Simulation summary

* N3≡Si• dangling bond near the Si3N4/GaN polar-face interfaces, 5.1 Å into the amorphous Si3N4 from interface 2, the N face, (000-1), of GaN against Si3N4, total charge +1, reaction: Si-H + H on an anion → bare Si + H2: DFT (r2SCAN) (remark: one path at one site in one model; the H2 is bound to the site; only H's modes are counted; not checked against measurements) zero-point correction to the forward barrier (with hydrogen) -0.195 eV, zero-point correction to the forward barrier (with deuterium) -0.138 eV, zero-point correction to the reverse barrier (with hydrogen) -0.037 eV, zero-point correction to the reverse barrier (with deuterium) -0.026 eV, zero-point correction to the reaction energy (with hydrogen) -0.158 eV, zero-point correction to the reaction energy (with deuterium) -0.112 eV